DFT results

Formula & Symmetry & System & Method & Remark & DOS within ~0.2 eV of E$_{F}$ [states/eV per atom] \\
\hline
TiMo6 & Fmmm & (100) surface, 6.3 Å film & hybrid DFT (HSE06) & doubtful & 0.737 \\
La$_{6}$NbO$_{12}$(11$\bar{2}$0) & R$\bar{3}$ & 10.2 Å film & DFT-PBEsol & - & 0.850 \\